Na2LiAg2AuC6 (C2) | BLYP | formation energy: -0.02 eV/atom
CuZr3N4 (I4/mmm) | r²SCAN+D3(BJ)+SOC | density of states within about 0.2 eV of the Fermi level: 0.270 states/eV per atom
rock salt zinc monosulfide (Fm-3m, No. 225) | r2SCAN | density: 4.990 g/cm³ | mean distance to the nearest neighbour: 2.531 Å | lattice constant a: 5.062 Å | mean distance from the S site to its 6 nearest neighbours: 2.531 Å [measured: ZnS (α (hexagonal), P63mc): density = 4.09 g/cm³ (theoretical density)]
Sr7CaAs4 (C2/m) | r2SCAN | highest zone-centre vibration of the computed cell: 209.2 cm⁻¹ | energy of mixing from Sr2As and Ca2As in the I4/mmm structure: -8.464 meV/atom
dimagnesium silicate (I-42d, No. 122), under 1.5 GPa | r2SCAN | lattice constant a: 6.905 Å | lattice constant c: 6.343 Å | density: 3.090 g/cm³ | mean distance to the nearest neighbour: 1.730 Å | shortest distance from O to its first shell of neighbours: 1.633 Å | longest distance from O to its first shell of neighbours: 1.633 Å [measured: Mg2SiO4 (phase not stated) at ambient pressure: density = 3.21 g/cm³ (orthorhombic)]
Ti2CdC (P63/mmc) | r2SCAN | formation energy: -0.66 eV/atom
LaScNi2Sn2 (P-3m1, No. 164) | HSE06 (remark: without LO-TO splitting) | highest zone-center phonon: 233 cm-1
InAl3P3As (Amm2, No. 38), under 0.5 GPa | r2SCAN | lattice constant a: 3.964 Å | lattice constant b: 7.960 Å | lattice constant c: 11.22 Å | density: 3.410 g/cm³ | mean distance to the nearest neighbour: 2.408 Å | shortest distance from As to its first shell of neighbours: 2.408 Å